| compound | symmetry | system | functional | result |
|---|---|---|---|---|
| tetragonal CuHfP2 (101) surface | P4/nmm | 9.9 Å film | SevenNet-l3i5 (machine-learned potential) | surface energy γ 1.22 J/m^2 |
| monoclinic NbCrS5 | P21/m | - | HISS | calculated E_gap 0.00 eV |